First-principles data

La₃HgN (Pm3̄m, #221), P = 1 GPa by PBE+D3 -> lowest ω_opt(Γ) (< 0 if imaginary) 41.49 cm⁻¹
AlCu (C2/m, #12) by PBE -> lattice parameter a 8.808 Å, cell parameter along the b axis 2.961 Å, c-axis lattice parameter 4.336 Å, ρ 5.462 g cm⁻³, average nearest-neighbor distance 2.570 Å, β angle of the conventional unit cell 103.2 degrees [expt.: AlCu (η, C2/m): density = 5.31 g/cm³]
Zn5S4Se (R3m), -1.5% uniaxial strain along [11-20] by PET-OMAD-S (machine-learned potential) -> energy difference ΔE with respect to the unstrained lattice 1.267 meV per atom, σ_uniaxial (tensile > 0) -1.373 GPa
SnSi₅ (P3m1, #156) by revTPSS -> volume per atom 22 Å³ per atom
zirconium chloride (ZrCl₄) (P2/c, #13), P = 3 GPa by r²SCAN+D3(BJ) -> conduction-band effective mass 1.89 m_e
HgZn₂SeTe₂ (P3m1, #156) by PBE+D3 -> E_f -0.4 eV atom⁻¹
Ti2TaWCo8 (R3m), +1% biaxial strain in the (0001) plane by SevenNet-0 (machine-learned potential) -> energy difference ΔE with respect to the unstrained lattice 2.253 meV per atom, avg. in-plane stress (+ = tension) 2.871 GPa
Ge₂PBr, sheet, +1.2% in-plane biaxial strain by r²SCAN -> ionization potential 5.7 eV
BaSrTi2O6 (Pmm2), at 3 GPa by PBEsol (remark: without LO-TO splitting) -> ω_max(Γ) 736 cm⁻¹
ZrGeSi2O8 (C2/m) by r²SCAN -> conduction-band effective mass 1.10 m_e
AlB₂N₂Sb (Cm, #8) by r²SCAN+rVV10 -> conduction-band effective mass 0.38 m_e
WMoS2Se2 (Pm), -1% biaxial strain in the (001) plane by PET-OMat-S+D3(BJ) (machine-learned potential) -> volume per atom 18 Å³ per atom
Mn₂CoCuGe₂ (P6̄m2, #187) by PBEsol -> electronic DOS in a window of about ±0.2 eV centered on the Fermi energy 0.689 states/eV per atom, DOS spin polarization near E_F -11.48 %, maximum local spin moment 2.434 μ_B
NbCoAl₂ (I4̄m2, #119) by MACE-MPA-0 (machine-learned potential) -> volume per atom 15 Å³ per atom
NaNiFeAs2 (I-4m2) by PBE -> electronic DOS in a window of about ±0.2 eV centered on the Fermi energy 0.497 states/eV per atom
ordered Sn₀.₃₇₅Ge₀.₆₂₅ (P3m1, #156), ε_[11̄00] = +1%, uniaxial by PBE -> volume per atom 29 Å³ per atom